DFT results

compound  space group  case  theory  result
bismuth monotelluride  P-3m1  +2.4% (0001) biaxial strain  PET-OMat-S+D3(BJ) (machine-learned potential)  strain energy 5.878 meV/atom; mean in-plane normal stress in the tension-positive convention 1.136 GPa
GeMgO2  P21/m  -  r2SCAN meta-GGA  enthalpy of formation -1.88 eV/atom